Crystal	Space group	Method	Density of states within about 0.4 eV of the Fermi level [states/eV per atom]
Ag1 Al1 Au4 Zn2	R-3m	vdW-DF3-opt2	0.270